Simulation summary

- clean cobalt (0001) surface, HfCl4 adsorbed on a full inhibitor layer of acetylacetone (enol) (bound by Hacac → C5H7O2* + ½ H2; 2.7 per nm²), less one molecule per cell,, 1.47 nm² surface unit cell: transition-state theory on r2SCAN+rVV10 (remark: not checked against measurements; with estimated vibrations) Arrhenius E_des for intact molecular desorption at 250 °C 2.38 eV, log10(ν_des / s⁻¹) for desorption of the intact molecule at 250 °C 17.5, log10(k_des/s⁻¹) for molecular desorption at 150 °C -10.9, log10(k_des/s⁻¹) for molecular desorption at 250 °C -5.5, log10(k_des/s⁻¹) for molecular desorption at 350 °C -1.8
- gas-phase ion-pair process e⁻ + V(OH)₃ → V(OH)₂⁺ + OH⁻ + e⁻: ωB97M-V//ωB97X-D3(BJ) (remark: not checked against measurements) thermochemical threshold at 0 K 9.78 eV
- the fourth intermediate in the aqueous oxidation of the Ge-Te bond of GeH2(OH)-TeGeH3 (a cluster model of GeTe) by H2O2, 3 further explicit waters, etchant at 1 mol/L, multistep oxidation; at this point: with the bond whole after the oxidant has split: ωB97M-V/SMD//B3LYP-D4 Ge(central)–Te(leaving) Wiberg index 0.86, IAO partial charge of the central Ge 0.79 e, IAO atomic charge on the departing Te atom 0.92 e
- Ni(EtCp) adsorbed on Si-terminated NiSi2(111): r2SCAN+rVV10//rev-vdW-DF2 (remark: the same calculation in rev-vdW-DF2 missed its lab check) formation energy (reference species: Ni(s), CH₄(g), H₂(g)) 6.34 eV
- H-passivated Si(100)-2×1 with each dimer atom bonded to one H, reaction Si-H* + Hf(MeCp)2Me2 → Si-Hf(MeCp)2Me* + CH4 (Hf(MeCp)2Me2 = dimethylbis(methylcyclopentadienyl)hafnium), surface cell area 1.18 nm², p = 10 Pa: transition-state theory on HSE06-D3(BJ)//r2SCAN+rVV10 (remark: r2SCAN+rVV10 missed its lab check on sticking probabilities; crowded by its periodic images) Arrhenius activation energy Ea with the adsorbed state as initial state, T = 250 °C 0.98 eV, log10 of the rate constant from the adsorbed state in s⁻¹ at 250 °C 2.3
- NiAl [#221], step along [010] on the Al-ended (100) surface, single-height step on vicinal (501) with 14.3 Å wide terraces, no reconstruction, PBEsol lowest-energy edge at midpoint chemical potentials, minimum coordination number 8 at Al, Al-deficient by 0.5 atoms per repeat unit with respect to the bulk and terraces: LDA on rescaled PBEsol geometries (remark: such dipoles came out smaller than the few measured ones) electric dipole moment of one repeat length of step (positive for work function change ΔΦ < 0) -0.150 D
- InGaZnO₄ quenched into the amorphous state at 270 K ps⁻¹, In atom (bonded to 5 O at 2.04 to 2.26 Å), sample 4, generated by quenching, no defect introduced: r2SCAN with semicore states (remark: such values missed their lab check, which had only other elements; a learned potential made the glass) ¹¹⁵In C_Q -214 MHz
- P42/nmc-phase HfO₂ with 75% Zr on the cation sublattice, dopants filling neighbouring cation planes one by one, the planes normal to the b axis of the polar phase, Zr₂₄Hf₈O₆₄ cell at its equilibrium lattice parameters: HSE06 on r2SCAN+rVV10 geometries (remark: the same calculation in r2SCAN+rVV10 missed its lab check) energy referenced to the polar Pca21 structure 43.0 meV per formula unit
- amorphous Si₃N₄ with 4.3 NH₂ and 4.3 NH per 100 Å² of surface, MoO2Cl2 adsorbed on a full inhibitor layer of CF3COOH (bound by CF3COOH + NH2* → C2O2F3* + NH3; 3.4 per nm²), 1.16 nm² surface unit cell: optB88-vdW//r2SCAN+rVV10 (remark: not checked against measurements; one patch of a glass that a learned potential made; the slab has a lower form) adsorption energy for molecular (undissociated) adsorption, negative if favorable -0.83 eV
- surface reaction CH₃NHCH_ads → CH₃NHC_ads + H_ads on single-crystal W(110): r2SCAN+rVV10//rev-vdW-DF2 (remark: not checked against measurements) ΔrE for separately adsorbed species -0.74 eV
- (001) facet of SnF₄, reaction Sn* + 4 F* + SiCl4(g) → Sn vacancy + SnF3Cl(g) + SiFCl3(g) at a top Sn atom (originally bonded to 6 F), surface unit cell of 1.65 nm²: ωB97M-V//r2SCAN+rVV10 (remark: r2SCAN+rVV10 missed its lab check on which materials etch) overall ΔE per removed atom 3.33 eV
- Ir(C₂H₄)(ads) → Ir(ads) + C₂H₄(ads) on Ir(211): r2SCAN+rVV10//rev-vdW-DF2 (remark: this method puts whole depositions too far uphill) ΔrE for separately adsorbed species 0.06 eV